DFT results

formula	space group	case	method	result
Au2TlKI4	I222, orthorhombic	biaxially strained by -3.6% in the (010) plane, cell otherwise fixed	HSE06 hybrid DFT	mean distance to the nearest neighbour 2.816 Å; shortest distance from Tl to its first shell of neighbours 3.498 Å; longest distance from Tl to its first shell of neighbours 4.409 Å
CoMnP	P-62m, hexagonal	same cell size and shape as MnRhP	r2SCAN meta-GGA	mean distance to the nearest neighbour 2.430 Å; mean distance from the Co site to its 4 nearest neighbours 2.375 Å